Computed values

optB86b-vdW on r²SCAN geometries run on RuTi (Pm-3m), La atom occupying a Ru lattice site (La_Ru), rich limits set by the pure elements or spontaneous vacancies, ignoring other compounds (remark: not checked against measurements; may not be converged with the cell's size) finished: solution energy of La under Ru-rich conditions, relative to bulk La = 5.37 eV, solution energy of La under Ti-rich conditions, relative to bulk La = 3.84 eV
LDA run on monoclinic (P21/c) ZrO2 with La on 3.12% of the cation sites, Sc on 3.12% of the cation sites and compensating vacancies on 1.56% of the O sites, stress-free, one quasi-random Zr30LaScO63 cell (remark: not checked against measurements) finished: theoretical band gap (counting any defect levels) = 3.4 eV
r2SCAN run on amorphous In-Zn-O with In:Zn = 1:5, O atom (bonded to 4 Zn; 3.27 Å from the defect) at interstitial H (charge -1; as a hydroxyl; nearest metals Zn at 2.4 Å, Zn at 2.5 Å, Zn at 2.7 Å, Zn at 2.8 Å and In at 2.8 Å) (remark: not checked against measurements; a learned potential made the glass; it may ionize in a larger cell; metals trap two of the electrons, and in HSE06 such forms are almost never as stable as charge +1; includes a lasting rearrangement of the glass; without the cell's charged background, about 0.2 eV higher per unit of positive charge; with the core hole its sign may differ) finished: initial-state contribution to the O 1s binding energy shift from the average over O atoms in the defect-free film = 0.69 eV, change in the atom's initial-state O 1s binding energy on introducing the defect = 0.15 eV
r²SCAN+rVV10//rev-vdW-DF2 run on step Mo(C6H6)2* → Mo(cyclo[CCHCHCHCHCH])(C6H6)* + H* on Mo(110) at a CO precoverage of 9.1 × 10¹⁴ cm⁻², 1.75 nm² cell (remark: the same calculation in rev-vdW-DF2 missed its lab check on clean surfaces' barriers; the program warned about an electronic state; the barrier may be too low, as DFT didn't follow the whole path; DFT didn't follow the whole path) finished: activation energy (Ea) relative to the adsorbed reactant state = 0.94 eV
r²SCAN with semicore states run on amorphous InGaZnO_x (In/Ga/Zn molar ratio 2/1/3), In atom (bonded to 6 O at 2.08 to 2.41 Å), defect-free, quenched sample 5 (remark: such values missed their lab check, which had only other elements; a learned potential made the glass) finished: quadrupole coupling constant C_Q of ¹¹⁵In = 186 MHz
transition-state theory on r²SCAN+rVV10 run on Si2N2O in the amorphous state, one H2O molecule, at one cell's bottleneck, in a ring of 6 Si, 4 N and 2 O atoms, centred 1.89 Å from the nearest atom of the undisturbed glass, closest contact H to O 1.29 Å (remark: not checked against measurements; a learned potential made the glass; for the intact gas, which may also react with the glass; uncertain by an order of magnitude or more; a real film may be far more permeable) finished: log10 of that cell's dilute-gas permeability in mol/(m s Pa) at 200 °C = -46.7, log10 of that cell's dilute-gas permeability in mol/(m s Pa) at 400 °C = -37.8, log10 of that cell's dilute-gas permeability in mol/(m s Pa) at 900 °C = -28.7
harmonic transition-state theory on r²SCAN+rVV10//rev-vdW-DF2 run on reaction Rh(CH2CHCH2)(CO)2* → Rh(CH2CHCH2)(CO)* + CO* on Si-terminated MnP-type RhSi(011) (axes b < a < c) precovered with 7.6 CH3 per nm², 1.58 nm² cell (remark: the same calculation in rev-vdW-DF2 missed its lab check on clean surfaces' barriers; the barrier may be far too high, as the path may not begin at the reactant's lowest pose; the layer rearranges into a higher form than its reference, and a lower one may exist; the search may have missed a lower arrangement of the layer; may be too fast, as any rise to the separated fragments isn't counted) finished: log₁₀ of the reaction probability per gas-surface collision at 300 °C, without blocking by the layer = -6.9
harmonic transition-state theory on rev-vdW-DF2 run on the reaction ScCp3* → Sc(cyclo[CCHCHCHCH])Cp2* + H* on Al/Sc-terminated Al3Sc(111) precovered with 15.3 Al per nm², 2.03 nm² cell (remark: this method missed its lab check on clean surfaces' barriers; the barrier may be too high, as the path starts above the reactants' lowest state; the surface itself rearranges; a lower path, on which other bonds change too, may exist; the barrier may be too low, as DFT didn't follow the whole path; may be too fast, as any rise to the separated fragments isn't counted) finished: log10 of the reaction probability per gas-surface collision at 300 °C = -2.3
r2SCAN run on Al7BN8 (Cm), Li atom occupying an Al lattice site (Li_Al), an ordered alloy, on the 4b site with 4 N neighbours at a mean 1.90 Å (remark: this charge state isn't settled) finished: local magnetic moment on the Li atom in charge state +1, within its PAW sphere = 0.01 μB
r²SCAN+rVV10 run on bare CaO(100), reaction CaCl2* + NH3(g) → CaCl2(NH3)* at a top Ca atom (originally bonded to 5 O), 1.37 nm² cell (remark: not checked against measurements; a state may be metastable) finished: reaction energy for uptake of the ligand = -0.18 eV
r²SCAN ΔSCF run on amorphous In-Ga-Zn oxide (In:Ga:Zn = 2:3:1), Ga atom (neighbours O at 1.81, 1.87 and 1.89 Å; H at 1.61 Å; nearest metal Zn at 3.01 Å; 1.61 Å from the defect) at an O vacancy holding one H (charge +1; as H on metal; the missing O was bonded to 2 In, 1 Ga and 1 Zn; nearest metals Ga at 2.1 Å, In at 2.2 Å, Zn at 2.3 Å, In at 2.9 Å and Ga at 3.5 Å) (remark: not checked against measurements; a learned potential made the glass; without the cell's charged background, about 0.2 eV higher per unit of positive charge) finished: Ga 2p XPS binding energy shift vs. the mean over Ga atoms in the defect-free film = -0.56 eV
ωB97M-V//ωB97X-D3(BJ) run on gas-phase dissociation InCl2(hfac)⁻ → InCl(hfac)⁻ + Cl, hfac: hexafluoroacetylacetonato (remark: not checked against measurements) finished: energy of dissociation at 0 K = 2.96 eV
r²SCAN+rVV10//rev-vdW-DF2 run on reaction Ru(Me-amd)2(CO)2* → Ru(Me-amd)2(CO)* + CO* on Ru(0001) precovered with 13.2 Al per nm², 1.59 nm² cell, Me-amd: N,N'-dimethylacetamidinate (remark: the same calculation in rev-vdW-DF2 missed its lab check on clean surfaces' barriers; the surface itself rearranges; the search may have missed a lower arrangement of the layer) finished: activation energy (Ea) relative to the adsorbed reactant state = 1.21 eV, transition-state energy relative to the gas-phase reactant = -1.10 eV
HSE06 on r²SCAN geometries run on amorphous InGaZnO_x (In/Ga/Zn molar ratio 1/3/6), In atom (bonded to 6 O; 3.80 Å from the defect) at an O vacancy (charge 0; the missing O was bonded to 2 Ga and 1 Zn; nearest metals Ga at 1.0 Å, Ga at 2.0 Å, Zn at 2.4 Å, Zn at 3.1 Å and Zn at 3.6 Å) (remark: such values missed their lab check, which had only other elements; a learned potential made the glass) finished: quadrupole coupling constant C_Q of ¹¹⁵In = 233 MHz
rev-vdW-DF2 run on hydroxylated (101) face of α-cristobalite SiO2 with 4.9 OH nm⁻² present as single silanols, band of the O-H stretch of weakly hydrogen-bonded OH bonded to Si (the lower in wavenumber of 2 such; one mode per cell) at the reacting site before the step O-HfI3* + H2S → O-HfI2(SH)* + HI (earlier: HfI4 binds at O-H and loses I as HI), 1.6 nm² cell (remark: not checked against measurements) finished: IR band intensity per simulation cell (electric field along the surface normal) = 130 km/mol
r²SCAN molecular dynamics run on bare TiN(100) + 11.2 O/nm², recoil ejection of O from the surface, kick along the outward normal to the O atom, which has 2 O-Ti bonds to the surface and is outermost, 0.71 nm² cell at 0 K, one trajectory after a recoil of 10.04 eV finished: vertical rise Δz of O at 5.01 fs = 0.54 angstrom, vertical rise Δz of O at 10.73 fs = 1.07 angstrom, vertical rise Δz of O at 16.65 fs = 1.50 angstrom, vertical rise Δz of O at 25.47 fs = 2.02 angstrom, vertical rise Δz of O at 36.48 fs = 2.53 angstrom, vertical rise Δz of O at 49.93 fs = 3.01 angstrom